Simulation summary

## Hf9W4S (P63/mmc), -2% biaxial strain in the (0001) plane
MACE-MPA-0 (machine-learned potential) results
energy relative to the unstrained structure: 8.699 meV atom⁻¹
average in-plane stress (σxx + σyy)/2 (tensile > 0): -3.439 GPa